DFT results

We ran PBEsol on the (010) facet of InSc2BN4 (Cm) (6.9 Å film) (remark: doubtful: the cells may differ in a second way, such as a distortion that only some of them made, so their differences needn't come from the stated change) and found that its ionisation energy is 4.0 eV.